First-principles data

Formula & Symmetry & Functional & Other spins edge below the valence band top [eV] & Other spins edge above the conduction band bottom [eV] \\
\hline
Cs$_2$CeNp$_3$O$_{12}$ & R-3m & r²SCAN+U & 0.02 & 0.01 \\
Cs3UNp2Se6 & C2/m & r²SCAN+rVV10 & 2.19 & 0.39 \\
Cr$_2$Ti$_3$V(PO$_4$)$_6$ & P1 & r²SCAN+U & 0.11 & 0.13 \\
Li$_4$Ni$_3$Mn$_3$Te$_2$O$_{16}$ & Cm & r²SCAN+U & 0.22 & 1.08 \\